Computed values

Q: What does SevenNet-l3i5 (machine-learned potential) give for PbSi3C2Ge2 in Pm (remark: doubtful: it relaxed to a cell whose proportions differ from the given one's by over 8%)?
A: The formation energy is 0.35 eV per atom.

Task: estimate the PBE result for cubic barium stannate (optimized from Pm-3m input geometry).
Answer: formation energy -2.17 eV per atom